We ran r2SCAN meta-GGA on diamond(001) covered by Nb₃Pt and found that its specific interface energy γi is 3.58 J/m^2.
We ran r2SCAN meta-GGA on AlN(101̄0) covered by MoNi₃ and found that its specific interface energy γi is 2.49 J/m^2.
When CdS(101̄0) covered by W is calculated with r2SCAN meta-GGA, the specific interface energy γi is 1.46 J/m^2.
When Si(110) covered by YSi, with H segregated at the interface is calculated with r2SCAN meta-GGA, the specific interface energy γi is 0.76 J/m^2.
When Si(110) covered by Zr₅Si₃, with P segregated at the interface is calculated with r2SCAN meta-GGA, the specific interface energy γi is 0.51 J/m^2.
When Si(001) covered by TiNiGa is calculated with r2SCAN meta-GGA, the specific interface energy γi is 0.79 J/m^2.
We ran r2SCAN meta-GGA on Ge(110) covered by YIr₂ and found that its specific interface energy γi is 0.28 J/m^2.
We ran r2SCAN meta-GGA on ZnO(0001) covered by PtSb and found that its specific interface energy γi is 1.19 J/m^2.
We ran r2SCAN meta-GGA on β-Ga₂O₃(100) covered by ErS and found that its specific interface energy γi is -3.41 J/m^2.
We ran r2SCAN meta-GGA on GaAs(110) covered by Ti₄P₃ and found that its specific interface energy γi is 1.03 J/m^2.
When Si(110) covered by Gd₃Si₅, with Ge segregated at the interface is calculated with r2SCAN meta-GGA, the specific interface energy γi is 0.96 J/m^2.
When O-terminated diamond(110) covered by PdSn is calculated with r2SCAN meta-GGA, the specific interface energy γi is 1.60 J/m^2.